| crystal | symmetry | case | functional | result |
|---|---|---|---|---|
| Sc3Sb2Te | P63/mmc, no. 194 | - | DFT (PBEsol) | electronic density of states near the Fermi level (within about 0.4 eV) 0.406 states/eV per atom |
| La4BiS7 | P-4m2 | at 2 GPa | HSE06 hybrid DFT | electronic density of states near the Fermi level (within about 0.4 eV) 0.172 states/eV per atom |
| Re3FeCo4 | I4/mmm, no. 139 | - | LDA (VWN) | electronic density of states near the Fermi level (within about 0.4 eV) 1.111 states/eV per atom; highest spin moment of any atom 1.627 Bohr magnetons |
| HfRhSn | Pnma, no. 62 | - | r²SCAN+rVV10 | electronic density of states near the Fermi level (within about 0.4 eV) 0.532 states/eV per atom |
| HfTi2PdNi3P4 | Pm | -1% biaxial strain in the (001) plane | optB88-vdW | electronic density of states near the Fermi level (within about 0.4 eV) 0.373 states/eV per atom |
| LTO La2CuO4 | - | - | optB88-vdW | electronic density of states near the Fermi level (within about 0.4 eV) 0.159 states/eV per atom |
| Ru4CoPtAl6 | P4/mmm, no. 123 | -0.5% (001) biaxial strain | SCAN | electronic density of states near the Fermi level (within about 0.4 eV) 0.542 states/eV per atom |
| BaHg2 | Imma, no. 74 | - | r2SCAN meta-GGA | electronic density of states near the Fermi level (within about 0.4 eV) 0.711 states/eV per atom; VRH shear modulus G 7.99 GPa; Hill-averaged Young's modulus 21.31 GPa; Poisson's ratio from the Hill-averaged bulk and shear moduli 0.333; longitudinal sound speed in the polycrystalline material 1.837 km/s; transverse elastic wave velocity in the polycrystal 0.919 km/s |
| PbSi5Ge6 | P3m1, no. 156 | - | DFT-LDA | electronic density of states near the Fermi level (within about 0.4 eV) 0.168 states/eV per atom |
| CoAuCuBi3 | P-3m1, no. 164 | using the CoAuCuSn3 cell parameters | r2SCAN meta-GGA | electronic density of states near the Fermi level (within about 0.4 eV) 0.488 states/eV per atom |
| Sc2Ni2Se7 | Fd-3m, no. 227 | - | MGGAC | electronic density of states near the Fermi level (within about 0.4 eV) 0.335 states/eV per atom |
| KFeO3 | Pm-3m | spins parallel | DFT (PBEsol) | electronic density of states near the Fermi level (within about 0.4 eV) 0.454 states/eV per atom; spin polarization near EF -27.19 %; highest spin moment of any atom 2.508 Bohr magnetons |